Calculated properties

According to DFT-r2SCAN, a defect pair of a Si-on-Ga substitution and a Mg-on-Ga substitution in β-gallia (charge 0, at a 6-fold site of Ga and a 4-fold site of Ga, C1 symmetry, local vibrational mode: the 4th highest of 4, mostly of atoms other than the defect's Si) (remark: its lab check passed, but had no case like this; may lie within the host's longitudinal optical band) has a harmonic vibrational frequency shift on substituting ³⁰Si for the defect's ²⁸Si of -2.3 cm^-1. At the DFT-r2SCAN level, a defect pair of antisite P on the In sublattice and a Cd-on-In substitution in ZB indium(III) phosphide (charge -1, C1 symmetry, local vibrational mode: the 10th highest of 10, in a phonon gap) shows a tilt of the defect P atom's oscillation direction away from ⟨111⟩ of 18 degrees. According to RPBE, a single Au adatom at a triangular-microfacet step edge (B step) on the (0001) face of Re (remark: the same calculation in r2SCAN+rVV10 missed its lab check on barriers) has a hop barrier on the terrace at the top of the step of 0.146 eV, a step-edge diffusion barrier (hopping along the step's foot) of 0.426 eV, an activation energy for hopping down over the step edge, starting at the upper edge of 0.144 eV and an Ehrlich-Schwoebel (ES) barrier, hopping mechanism, as descent saddle minus terrace saddle of -0.083 eV. According to r2SCAN+rVV10//rev-vdW-DF2, the reaction Mo(PF3)6(g) + 2 SiHCl3(g) + 2 H2(g) → MoSi2(s) + 6 PF3(g) + 6 HCl(g) (remark: this method missed its lab check, putting depositions too far uphill) has a Gibbs free energy change at 200 °C for gaseous reactants and products each at 1 bar of 1.87 eV, a Gibbs free energy change at 300 °C for gaseous reactants and products each at 1 bar of 0.77 eV and a Gibbs free energy change at 400 °C for gaseous reactants and products each at 1 bar of -0.32 eV. According to CCSD(T) with a fixed core hole on r2SCAN+rVV10 geometries, a B atom (bonded to 3 F) of gaseous boron trifluoride (BF3) (isolated molecule) has a B 1s CLS relative to B coordinated to 3 Cl in an isolated BCl$_{3}$ molecule of 2.96 eV. According to r2SCAN+rVV10, the reaction OH* → O* + H* (decomposition of an adsorbed fragment; the group's H moves to a surface N atom that is three or more bonds from its site, and its O atom bonds to a surface In atom that is two bonds from its site) at two bonded surface atoms (In-OH and N-H) on otherwise clean InN(10-10) (1.61 nm² cell) has a transition-state interatomic distance of the H–N bond made in the reaction of 1.14 Å, a transition-state interatomic distance of the O–In bond made in the reaction of 3.69 Å, a TS bond length of the O–H bond that is cleaved of 1.44 Å and a minimum possible magnitude of the imaginary frequency at the saddle point of 565 cm^-1. At the r2SCAN+rVV10 level, the ligand transfer F* + SiHCl(CH3)2 → H* + SiFCl(CH3)2, which hands H to a top Zr atom (originally bonded to 5 F and 3 O) on fluorine-terminated m-ZrO$_{2}$($\bar{1}$11) with a F surface density of 18.0 nm⁻² (1.33 nm² cell) (remark: the product has a lower form; the starting site has a lower form; the surface is metastable, as it has a lower form) shows a new hydrogen–zirconium bond length in the product of 1.83 Å. At the RPBE//r2SCAN+rVV10 level, the etch step (*O)2SiF2 + HF(g) + MeOH(g) → (*O)SiF3 + *OH + CH3OH(g) (HF breaking the Si-O back bond, with MeOH as the proton's relay) on α-quartz SiO2(0001) with 9.7 geminal silanols per nm² (1.44 nm² cell) (remark: r2SCAN+rVV10 missed its lab check on barriers; a higher saddle may lie on the way; a lower path may exist) shows a forward barrier from the adsorbed state of 2.21 eV, a transition-state energy minus the sum of the isolated reactant energies of 1.46 eV, a reverse barrier height measured from the adsorbed product state of 0.98 eV and an overall activation barrier including desorption (largest uphill energy difference from any state to a later one) of 2.21 eV. At the DFT-HSE06 level, a defect pair of a Nb-on-Hf substitution and a Ca-on-Hf substitution in monoclinic hafnium dioxide (charge 0, spin 1/2, about C1 symmetry, nucleus: Hf with 7 O at 2.04 to 2.22 Å, 2.21 Å from the atom with the most spin) (remark: this charge is never the stable one) shows a net unpaired spin inside the atomic Voronoi polyhedron of -0.011 electrons, a net p-electron spin within the atom's projector augmented-wave sphere of -0.001 electrons and a d-orbital spin population in the atom's PAW sphere of -0.011 electrons. At the optB88-vdW//rev-vdW-DF2 level, the surface step Ir(cyclo[CCH$_{2}$CH$_{2}$CHCHCH$_{2}$CH$_{2}$CH])(C5H4Et)* → Ir(C5H4Et)* + cyclo[CCH$_{2}$CH$_{2}$CHCHCH$_{2}$CH$_{2}$CH]* on Ir(100) (remark: the same calculation in rev-vdW-DF2 missed its lab check; an adsorbate's ring lies on the surface, and has nearly left its metal; the saddle has no imaginary mode on a rigid slab; the barrier may be too low, as DFT didn't follow the whole path) shows an activation energy (E$_{a}$) relative to the adsorbed reactant state of 1.00 eV. At the r2SCAN+rVV10 level, a ferroelectric Pca2_1 Hf$_{0.5}$Zr$_{0.5}$O$_{2}$(001) film sandwiched between Mo(110) electrodes under short-circuit conditions (8 cation planes thick, ordered alloy, bcc Mo strained to fit the film, abrupt single-domain model, polarization counted from cubic fluorite, with Ta in place of the metal of the electrode's first plane at its top interface) (remark: not checked against measurements) shows a change in mean electron barrier of both interfaces on polarization reversal (P$_{up}$ − P$_{down}$) of -0.01 eV, a ΔE (P$_{up}$ state minus P$_{down}$ state) of 0.36 J/m² and a top-contact voltage for zero energy difference between opposite polarizations, to linear order of -0.33 V. At the DFT-r2SCAN level, Pd at the fcc Cu Σ17(410)[001] symmetric tilt grain boundary (one solute atom per 0.79 nm²) (remark: only its sign was checked against measurements) shows an effect of solute on work of separation, per solute atom, Rice-Wang (positive = cohesion-enhancing, negative = embrittling), without solute rearrangement to other surface sites of 0.42 eV and a Δ(2γ_int), solute left at its as-cleaved site of 0.09 J/m². According to HSE06 on r2SCAN geometries, GaAlAs2 (P-4m2) with Si on 6.25% of the As sites (1.4×10²¹ cm⁻³) (ordered alloy, periodic array of neutral dopants, at the undoped r2SCAN lattice, no spin-orbit coupling) (remark: not checked against measurements) has a VBM position above E$_{F}$ in the charged, jellium-compensated undoped cell with the same hole count of 0.297 eV. At the PBEsol + non-self-consistent spin-orbit coupling on rescaled r2SCAN geometries level, an isolated 0.73 nm thick (100) slab of AlPt [P2$_{1}$3] (6 atomic layers, both faces Al/Pt-terminated and cut 0.92 Å above the next Al/Pt layer, with 4.2 O atoms/nm² adsorbed in an ordered layer on the top face) shows a DOS(E$_{F}$) normalised by the number of atoms in the conductor of 0.400 states/(eV atom). At the r2SCAN on r2SCAN+rVV10 geometries level, the reaction B-O + H2S → B-SH + H-O of one molecule with one B-O bond in borophosphosilicate glass with three B and two P to 14 Si (modelled as Si28B6P4O75) (at one 1.37 Å bond picked for a low transition state, with the attacked B bonded to 3 O, and the leaving O to 1 B and 1 Si at an angle of 127° to the bond) (remark: the same calculation in r2SCAN+rVV10 missed its lab check on reaction energies; the glass is a bond-switching model) shows an E(product) − E(empty glass) − E(free molecule) of 0.69 eV. According to r2SCAN+rVV10 on r2SCAN geometries, nickel interstitial in amorphous SiBCN with 8% hydrogen (mean over cells' lowest sites) (remark: not checked against measurements; the glass is a bond-switching model; the guest binds to a flaw of the glass in some cells; charge or spin leaves the guest in some cells; an electronic state is unsure) has a double donor level (2+/+) above E$_{v}$ of 0.85 eV. At the HSE06+D3(BJ) level, O_i near the a-SiO$_{2}$/1L-MoS$_{2}$ interface (0.1 Å into the monolayer MoS2 from interface 1, bonded to 1 S at charge 0, bonded to 1 S at charge -2) (remark: one site in one model; includes a wider rearrangement of the stack; not converged with the cell's size; a charge may be bound only by the small cell; this method missed its lab check) shows a U_eff = E(q+1) + E(q−1) − 2E(q) at q = -1 of 0.18 eV. According to HSE06 on r2SCAN geometries, ZnS (zinc(II) sulfide) [F$\bar{4}$3m] (in tension along [110], other stresses relaxed) (remark: on a coarse k-mesh that may miss the band edges) has an E$_{g}$ at the highest stress reached with r2SCAN of 2.50 eV. At the HSE06 on r2SCAN+rVV10 geometries level, (Si, Ce):Hf$_{0.5}$Zr$_{0.5}$O$_{2}$, antipolar orthorhombic Pbca, Si/(all cations) = 6.25%, Ce/(all cations) = 6.25% (stress-free, one quasi-random Hf14Zr14Si2Ce2O64 cell) (remark: not checked against measurements) shows a computed energy gap (counting any defect levels) of 3.79 eV. According to one-shot HSE06 on r2SCAN+rVV10 orbitals and geometries, an antipolar o-Hf$_{0.5}$Zr$_{0.5}$O$_{2}$ (211) film (Pbca, freestanding, 5 cation layers thick) (indexed on a 10.0 × 5.2 × 5.1 Å cell, Hf and Zr in alternate planes, at +1.5% biaxial strain, bare) (remark: not checked against measurements; it may have no barrier to the lower form; only metastable) has a surface formation energy (mean of both faces, relative to the equally strained crystal) of 1.26 J/m² and an excess energy over the strain-free bulk monoclinic polymorph (P21/c) of 439.2 meV per cation. According to harmonic transition-state theory on rev-vdW-DF2, the SiH$_{3}$SiHSiH$_{3}$* → SiH$_{3}$SiH* + SiH$_{3}$* step on the ScSi(010) slab with Sc and Si in its terminating layer (bulk axis order c < a < b) (remark: this method missed its lab check on barriers) has a base-10 logarithm of the forward reaction rate constant in s⁻¹ at 200 °C of 9.7, a base-10 logarithm of the forward reaction rate constant in s⁻¹ at 300 °C of 10.1, a base-10 logarithm of the forward reaction rate constant in s⁻¹ at 400 °C of 10.4 and a log10 of the reverse reaction rate per site in s⁻¹ at unit coverages and 300 °C of 4.9. According to r2SCAN on r2SCAN+rVV10 geometries, an F atom (in F5Mo; bonded to Mo; F-Mo 1.82 Å; one of 3 alike) of reacted MoF6 (split into F5Mo (on O and Sn) and F (on Sn)) on pristine rutile SnO$_{2}$(110) (coverage 0.78 per nm²) (remark: other products may be lower; less sure, as electrons probably drifted into a level that the hole pulls down) has a QTAIM charge of F in the presence of the core hole, including the hole's charge of 0.05 e and a Bader electron gain ΔN of the adsorbate in response to core ionization (overestimates the transferred charge) of 0.33. According to r2SCAN with a full core hole, an O atom (neighbours Ga at 1.87 Å (which has 4 O), Zn at 1.89 Å (3 O), Zn at 1.99 Å (4 O), Zn at 2.37 Å (4 O); 2.66 Å from the defect) at an O vacancy (charge +2; the missing O was bonded to 1 Ga and 2 Zn; nearest metals Zn at 2.2 Å, Zn at 2.3 Å, Ga at 2.7 Å, Ga at 3.1 Å and Zn at 3.3 Å) in a-GaZnO (Ga:Zn = 1:5) (1 eV broadening, energy scale calibrated to ZnO's measured peak) (remark: such values missed their lab check; a learned potential made the glass; includes a lasting rearrangement of the glass) has an O K-edge XANES onset energy at σ = 0.25 Mb of 532.20 eV, a center of gravity of the O K-edge absorption from 528 to 548 eV of 538.85 eV, a 1st peak energy in O K-XANES (of 2 peaks) of 534.6 eV and a photon energy of O K-edge absorption peak 2 of 2 of 542.4 eV. At the r2SCAN+rVV10 on rescaled r2SCAN geometries level, one N atom captured by the Co monovacancy in CoSi (cobalt monosilicide) [P2$_{1}$3] (N next to 3 Si and 1 Co) (remark: not checked against measurements) shows an interstitial N–vacancy binding energy without zero-point correction (positive = attractive) of 0.79 eV and a zero-point-corrected vacancy binding energy E$_{bind}$ of interstitial N (ZPE from r2SCAN, positive when binding is favorable) of 0.81 eV.